First-principles data

r²SCAN run on Ir₃ZrGe₂Si₂ [Pm, No. 6] finished: volume = 17 Å³ per atom
LDA run on Al₂CuPSe₂ [I4̄m2, No. 119] finished: volume = 21 Å³ per atom